Crystal & Symmetry & System & Functional & Remark & Substitution energy E$_{sub}$ [eV] \\
\hline
Si$_{2}$SnGe & Pmm2, #25 & Al-for-Si substitution (next to 4 Sn), 1/12 substitution & DFT (PBEsol) & - & 0.5 \\
MoWSe$_{3}$Te & P3m1, #156 & Sb-for-Te substitution, 1/4 substitution & PBE+D3(BJ) & - & 1.0 \\
double perovskite MoFeBa$_{2}$O$_{6}$ & Fm$\bar{3}$m, #225 & W-for-Mo substitution, 1/4 substitution & DFT (PBE) & - & -0.7 \\
Co$_{4}$GeSi$_{3}$ & R3, #146 & Ni-for-Co substitution (next to 6 Co, 1 Ge and 6 Si), 1/16 substitution & SCAN & doubtful: it includes the strain energy of another functional's geometry & -0.1 \\
TaBiS$_{4}$ & P$\bar{6}$m2, #187 & Pb-for-Bi substitution, 1/4 substitution & DFT (LDA) & doubtful: it includes the strain energy of another functional's geometry & 0.2 \\
Hg$_{3}$Cd$_{3}$Se$_{2}$Te$_{4}$ & P1, #1 & Cl-for-Se substitution (site 1 of 2), 1/4 substitution & DFT (r2SCAN) & - & 0.2 \\
CuAl & P$\bar{1}$, #2 & Pb-for-Al substitution (next to 5 Al and 6 Cu), 1/15 substitution & DFT (PBEsol) & - & 1.6 \\
RuCuAl3 & I4mm & Pb substituting for Al (next to 2 Al, 4 Cu and 4 Ru), 1 in 15 & DFT (PBE) & - & 2.5 \\